formula & system & functional & remark & result \\
\hline
bare a-InGaZnO$_{4}$ & surface Ga atom (bonded to 3 O, and to O of the adsorbate; 2.0 Å below the adsorbate-free surface's top heavy atom) beside intact adsorbed CO2, adsorbed at an areal density of 0.86/nm² & r2SCAN ΔSCF on r2SCAN+rVV10 geometries & its lab check passed, but had no case like this; one small patch, and a learned potential made the glass; a bond of the surface opens & core-level Ga 2p3/2 binding-energy shift (relative to the substrate's own line) 0.52 eV; initial-state part of the Ga 2p3/2 shift (relative to the substrate's own line) 0.21 eV; final-state (screening) part of the Ga 2p3/2 shift (relative to the substrate's own line) 0.31 eV \\
bare GaN(10-10) & surface Ga atom (bonded to 3 N, and to O of the adsorbate; level with the adsorbate-free surface's top heavy atom) beside intact adsorbed acetic acid, coverage 1.01 per nm² & PBEsol ΔSCF on r2SCAN+rVV10 geometries & its lab check passed, but had no case like this; at best metastable, as a reacted form is lower & core-level Ga 2p3/2 binding-energy shift (relative to the substrate's own line) 0.30 eV \\
(0001)-oriented β-Si$_{3}$N$_{4}$ with surface concentrations of 6.0 × 10¹⁴ NH$_{2}$/cm² and 6.0 × 10¹⁴ NH/cm² & Ga atom (in C4H10Ga; bonded to 2 C, and to 2 N of the surface) of the adsorbed product of the step N-H* + GaEt3 → N-GaEt2* + C2H6, adsorbed at an areal density of 0.67/nm² & r2SCAN ΔSCF on r2SCAN+rVV10 geometries & not checked against measurements; the product may have lower forms & core-level Ga 2p3/2 binding-energy shift (relative to Ga bonded to 3 C in gaseous GaEt3) -2.44 eV; initial-state part of the Ga 2p3/2 shift (relative to Ga bonded to 3 C in gaseous GaEt3) -1.29 eV; final-state (screening) part of the Ga 2p3/2 shift (relative to Ga bonded to 3 C in gaseous GaEt3) -1.15 eV \\
α-cristobalite SiO2(101) with 4.9 single silanols per nm² & Ga atom (bonded to 3 C, and to O of the surface) of intact adsorbed GaEt3, coverage 0.61 per nm² & r2SCAN ΔSCF on r2SCAN+rVV10 geometries & not checked against measurements & core-level Ga 2p3/2 binding-energy shift (relative to Ga bonded to 3 C in gaseous GaEt3) -1.14 eV; initial-state part of the Ga 2p3/2 shift (relative to Ga bonded to 3 C in gaseous GaEt3) -0.49 eV; final-state (screening) part of the Ga 2p3/2 shift (relative to Ga bonded to 3 C in gaseous GaEt3) -0.65 eV \\
fluorinated β-Ga2O3(010), with 2.9 terminal F and 8.7 bridging F per nm² & surface Ga atom (bonded to 3 O and F; 3.0 Å below the surface's top heavy atom; one of 4 alike) & HSE06 ΔSCF on r2SCAN+rVV10 geometries & its lab check passed, but had no case like this; the surface is metastable, as it has a lower form & core-level Ga 2p3/2 binding-energy shift (relative to the substrate's own line) 0.33 eV \\
clean GaAs(110) & surface Ga atom (bonded to 3 As, and to C of the adsorbate; 0.1 Å below the adsorbate-free surface's top heavy atom) beside reacted ZnEt2 (split into C2H5Zn (on As) and C2H5 (on Ga)), adsorbed at an areal density of 0.74/nm² & PBEsol ΔSCF on r2SCAN+rVV10 geometries & its lab check passed, but had no case like this; other products may be lower & core-level Ga 2p3/2 binding-energy shift (relative to the substrate's own line) -0.32 eV \\